Computed values

formula & space group & case & theory & lowest plasmon energy for the electric field along the most conductive direction or averaged over directions [eV] \\
\hline
tetragonal B$_4$Ru$_2$Tc$_2$Th & P4$_2$ & wavelength: 633, thickness: 10 & r²SCAN, for the best-conducting or the mean polarisation & 18.73 \\
orthorhombic As$_2$Pd & Pnnm & wavelength: 633, thickness: 10 & r²SCAN, for the best-conducting or the mean polarisation & 19.80 \\